DFT results

compound  case  functional  remark  average anion displacement during polarization switching, measured against the cations [angstrom]  effective charge per anion over the polarisation reversal path [e]
cation-codoped polar orthorhombic HfO2 containing Y (6.25% of cation sites) and V (6.25% of cation sites)  0 GPa, one Hf28Y2V2O64 quasirandom supercell, spatially uniform +P to −P switching, tetragonal pathway  r2SCAN+rVV10  the tetragonal structure is distorted  0.488  -1.89
wurtzite GaN alloyed with Ca and Si at 16.7% and 16.7% of the cation sites, respectively  (0001) film, 0% biaxial strain, Ga32Ca8Si8N48 SQS cell, homogeneous polarization switching via the h-BN-like structure  r2SCAN+rVV10  -  1.248  -3.00